Calculated properties

Formula  System  Theory  Force pulling the I atom back toward the surface at 24.49 fs [eV/Å]  Force pulling the I atom back toward the surface at 53.04 fs [eV/Å]  Force pulling the I atom back toward the surface at 87.46 fs [eV/Å]  Force pulling the I atom back toward the surface at 123.33 fs [eV/Å]  Force pulling the I atom back toward the surface at 177.14 fs [eV/Å]
initially bare Cu(111), then modified (added I: 1.5 per nm²)  recoil ejection of I from the surface, kick along the outward normal to the I atom, which has 3 I-Cu bonds to the surface and is outermost, 0.66 nm² cell at 0 K, one trajectory after a recoil of 3.231 eV  r2SCAN molecular dynamics  1.50  1.52  1.18  0.78  0.36